Computed values

TaNiPt (Pmmn) by r²SCAN → heat of formation -0.52 eV/atom
Cs2SiF6 (Fm-3m) by r²SCAN+rVV10 → heat of formation -3.48 eV/atom; vs lab value: formation enthalpy -2801 kJ/mol, or -3.226 eV/atom (298 K)
Cs4Rb8Cu12V7SbO32 (R3m) by r²SCAN → heat of formation -1.83 eV/atom
RbTaW4S10 (Amm2) by r²SCAN+rVV10 → heat of formation -1.07 eV/atom